{"compound": "hydrogen-terminated silicon (111) with one hydrogen atom on every surface atom", "system": "band of the Mo-Cl stretch of Cl bonded to Mo (mixed with the skeletal bend at Mo bonded to Cl, two O and Si; one mode per cell) at the reacting site after the step Si-H* + MoO2Cl2 → Si-MoO2Cl* + HCl, cell area 1.2 nm²", "method": "DFT-PBEsol", "remark": "not checked against measurements; the product may have lower forms", "out-of-plane IR intensity per cell [km/mol]": 15}
{"compound": "(101) surface of α-cristobalite SiO₂ with 4.9 Q³ silanols/nm²", "system": "band of the bend of CH bonded to two C and Hf (mixed with the C-C stretch of CH bonded to two C and Hf; the 4th highest in wavenumber of 6 such; 2 modes per cell) at the reacting site after the step O-H* + HfCp(NMe2)3 → O-Hf(C5H5)(NMe2)2* + HNMe2, cell area 1.6 nm²", "method": "DFT-PBEsol", "remark": "not checked against measurements; the product may have lower forms", "out-of-plane IR intensity per cell [km/mol]": 16}